crystal, symmetry, theory, E_form [eV per atom]
RbAlBr4, P21/c, PET-OMat-S (machine-learned potential), -1.4